HSE gives a vacancy of Si next to interstitial H in 4H-SiC [P63mc] (4H polytype, charge 0, spin 3/2, on the hexagonal site of Si, about C3v symmetry, nucleus: C with 3 Si at 1.84 to 1.85 Å, with the most spin, mean of 3 alike) (remark: a state with opposed spins is lower; not HSE06's ground state) a principal ¹³C hyperfine value (smallest in size) of 11.4 MHz, a principal ¹³C hyperfine value (middle in size) of 11.6 MHz, a principal ¹³C hyperfine value (largest in size) of 75.8 MHz and a core-polarization part of the isotropic ¹³C hyperfine coupling of -24.7 MHz.